Simulation summary

TiHfCN (R-3m), +2% uniaxial strain along [11-20] by DFT (PBEsol) -> V/N 10.9 Å^3/atom
cubic perovskite CsCaF3 (Pm-3m), +1.12% shear strain between [110] and [001] by GW (G0W0@PBE) -> theoretical E_g 10.50 eV
PtBi2 (P-3m1), started as P-3m1 by rSCAN -> DOS within ~0.2 eV of E_F 0.605 states/eV per atom
CrSi2 (Fm-3m) by DFT (PBE) -> DOS within ~0.2 eV of E_F 0.668 states/eV per atom, average Fermi velocity 4.787 10⁵ m/s, spin polarization near E_F -7.03 %, max. atomic spin moment m_s 2.442 μ_B, ΔE relative to P6422 533.1 meV atom⁻¹